Calculated properties

* Al3BP3Sb (space group Amm2): PBEsol conduction-band effective mass 0.33 m0
* cubic LiTl<sub>2</sub>AlF<sub>6</sub> (space group Fm-3m): PBEsol conduction-band effective mass 0.44 m0
* monoclinic Ag<sub>4</sub>TiTe<sub>2</sub>S<sub>2</sub> (space group C2): r2SCAN conduction-band effective mass 2.44 m0
* monoclinic ZnAu<sub>2</sub>GeS<sub>2</sub>Se<sub>2</sub> (space group C2): r²SCAN+D3(BJ) conduction-band effective mass 0.34 m0
* rhombohedral RbSnP (space group R3m): MVS conduction-band effective mass 0.39 m0
* trigonal Ca<sub>2</sub>MgS<sub>3</sub> (space group P-3m1): PBEsol conduction-band effective mass 0.43 m0
* triclinic Mg<sub>2</sub>SiGeP<sub>3</sub>Bi (space group P1): HLE16 conduction-band effective mass 0.19 m0
* monoclinic Cs<sub>2</sub>Li<sub>2</sub>Cd<sub>2</sub>Te<sub>3</sub>Se (space group C2): r2SCAN conduction-band effective mass 0.21 m0
* Mg2AgInS4 (space group I-42m): PBEsol conduction-band effective mass 0.20 m0
* rhombohedral BiGaO<sub>3</sub> (space group R-3): LDA (remark: doubtful: it relaxed to a cell whose proportions differ from the given one's by over 8%) conduction-band effective mass 0.99 m0
* GaAsSiS (space group P3m1): rev-vdW-DF2 (remark: doubtful) conduction-band effective mass 0.45 m0
* InGaSSe (space group R3m): r²SCAN+D4 conduction-band effective mass 0.18 m0
* rhombohedral Sc<sub>3</sub>In<sub>3</sub>YN<sub>7</sub> (space group R3m): r2SCAN conduction-band effective mass 0.73 m0
* hexagonal KGeSb (space group P6<sub>3</sub>mc): PBEsol (remark: doubtful: the gap is so narrow that the bands may be inverted) conduction-band effective mass 0.07 m0
* triclinic NaAgIn<sub>2</sub>Se<sub>3</sub>Te (space group P1): PBEsol+D3 conduction-band effective mass 0.10 m0
* orthorhombic SrYCuS<sub>3</sub> (space group Cmcm): PBEsol conduction-band effective mass 0.69 m0